{"formula": "YGaAlN3", "sg": "Cm", "case": "+0.75% uniaxial strain along [001]", "xc": "PET-MAD-S 1.6+D3(BJ) (machine-learned potential)", "E_strain [meV atom⁻¹]": 0.494, "uniaxial stress (+ tensile, − compressive) [GPa]": 1.602}
{"formula": "rhombohedral SbTaC2", "sg": "R3m", "xc": "PBE+D3(BJ)", "unit-cell edge length a [Å]": 3.390, "cell parameter along the c axis [Å]": 21.84, "D_calc [g/cm^3]": 7.485, "mean distance to the closest neighbouring atom [Å]": 2.095}
{"formula": "orthorhombic LaTe3", "sg": "Cmcm", "case": "+2% uniaxial strain along [010]", "xc": "PBE+D3(BJ)", "density of states within about 0.2 eV of the Fermi energy [states/eV per atom]": 0.229, "E_strain [meV atom⁻¹]": 1.925, "uniaxial stress (+ tensile, − compressive) [GPa]": 0.996}
{"formula": "trigonal ordered Cd0.5Zn0.5S0.5Se0.5", "sg": "P3m1", "case": "at 6 GPa", "xc": "Stillinger-Weber (force field)", "minimum optical phonon frequency ω_min at the Γ point (imaginary modes negative) [cm^-1]": 95.62}